LAK on r²SCAN geometries gives a Ga atom (bonded to 4 O at 1.79 to 1.90 Å) in a-InGaZnO4 at a low density of 5.53 g/cm³ (quenched sample no. 8, free of defects) (remark: such values missed their lab check; a learned potential made the glass) a ⁷¹Ga quadrupolar coupling constant C_Q of -15.5 MHz.